Formula, Symmetry, Functional, Result
Ag3NpCl8, R-3m, r2SCAN+rVV10, 4d-projected electron count per Ag site in the occupied bands 9.8; Ag 4d-band center vs. EF (occupied states) -2.40 eV; 6d-projected electron count per Np site in the occupied bands 2.1; 5f-projected electron count per Np site in the occupied bands 3.8; Np 5f-band center vs. EF (occupied states) -1.14 eV; 3p-projected electron count per Cl site in the occupied bands 5.4
Sc2CoGa, Fm-3m, r²SCAN, 4p-projected electron count per Ga site in the occupied bands 2.9; Ga 4p-band center vs. EF (occupied states) -2.27 eV